DFT results

When BaTiO3 (P4mm) is measured, the band gap is 3.2 eV (undoped). According to GGA-PBE, BaTiO3 in Amm2 has a calculated energy band gap of 2.3 eV.

When VO2 (monoclinic, P21/c) is measured, the band gap is 0.7 eV (low-temperature semiconducting phase). At the PBE+U level, rutile VO₂ (FM state) shows a calculated energy band gap of 0.0 eV.

According to r²SCAN, InBa2NbO6 in P4/mmm (at 4.5 GPa) has a calculated energy band gap of 0.3 eV.

According to HSE06@PBE, AlGaSb₂ in P4̄m2 has a calculated energy band gap of 1.0 eV.

At the WC level, HfSnO₄ in Cmmm shows a calculated energy band gap of 2.1 eV.

According to HSE06@PBE, Si₃Ge₃N₈ in Pm (+1.5% (010) biaxial strain) has a calculated energy band gap of 4.4 eV.

Measurements on Bi2Se3 (R-3m) find a band gap of 0.3 eV (298 K). At the HSE06@PBE level, orthorhombic Bi₂Se₃ in Pnma shows a calculated energy band gap of 1.4 eV.

According to GGA-PBEsol, Fe5NiO8 in R-3m (remark: not the ground state; doubtful) has a calculated energy band gap of 0.0 eV.

According to HSE, SiSSe in P3m1 (in the unit cell of GeSSe) has a calculated energy band gap of 1.4 eV.

According to PBE+D3(BJ), TaWS₂Se₂ in P6̄m2 has a calculated energy band gap of 0.0 eV.

At the GGA-PBEsol level, In₂Sc₅N₇ in C2/m shows a calculated energy band gap of 0.8 eV.

At the rev-vdW-DF2 level, MoWP₂I₂ in Pmc2₁ (under uniaxial strain of +2% in the [001] direction, other dimensions fixed) shows a calculated energy band gap of 0.0 eV.

At the vdW-DF2 level, Al₂Pt₉Ge in P3̄m1 (in the unit cell of Ni₉Al₂Ge) shows a calculated energy band gap of 0.0 eV.

At the GGA-PBE level, TiHf₂C₂N in P3m1 shows a calculated energy band gap of 0.0 eV.

Measurements on CuInTe2 (chalcopyrite, I-42d) find a band gap of 0.95 eV (298 K). According to LDA (VWN), CuInTe2 in R-3m has a calculated energy band gap of 0.0 eV.

At the DFT-LDA level, Na₂O in Pn3̄m shows a calculated energy band gap of 0.7 eV.

At the HSE03 level, SiGeO₄ in Cmmm shows a calculated energy band gap of 4.8 eV.

According to r²SCAN, Ca₃PCl₃ in Pm3̄m (in the unit cell of Ca₃AsCl₃) has a calculated energy band gap of 2.2 eV.

At the HSE06@PBE level, Zn₂CdSe₃ in P3m1 (ordered P3m1 structure with 17% unlike-atom pairs) shows a calculated energy band gap of 1.6 eV.

According to PBE+D3, LuAuH2F2 in R3m has a calculated energy band gap of 0.2 eV.

At the HSE06@PBE level, a free-standing 2D crystal of Pb₂Si₄As₃P₃ shows a calculated energy band gap of 1.4 eV.

According to r2SCAN0, AuAgCs₂I₃Cl₃ in Fmm2 has a calculated energy band gap of 2.3 eV.

At the WC level, a free-standing 2D crystal of Ga₄TeSeS₂ (isotropic in-plane strain of +1%) shows a calculated energy band gap of 1.3 eV.

At the HSEsol level, NbTaAlYO₈ in P2 (in the unit cell of YScTaNbO₈) shows a calculated energy band gap of 4.7 eV.